| Compound | Space group | Theory | Remark | Mixing enthalpy with respect to R3m HgZn4Se3Te2 and R3m HgZn4S3Te2 [meV/atom] |
|---|---|---|---|---|
| HgZn4SeS2Te2 | No. 160 | PBEsol | doubtful: the cell and its end members may not have kept one structure | 4.094 |